Calculated properties

crystal  system  functional  remark  thermodynamic transition level (+2/+1) with respect to the valence band maximum of orthorhombic Hf0.5Zr0.5O2 [eV]  thermodynamic transition level (+1/0) with respect to the valence band maximum of orthorhombic Hf0.5Zr0.5O2 [eV]
an O vacancy near the interface of orthorhombic Hf0.5Zr0.5O2(100) on amorphous SiO2  0.3 Å into the orthorhombic Hf0.5Zr0.5O2 from interface 2, at a site bonded to 1 Hf + 1 Si + 1 Zr  r2SCAN meta-GGA  one site in one model; a metastable level in HSE06; the defect moves or rebonds away from this site; the same calculation in HSE06 missed its lab check  3.66  2.43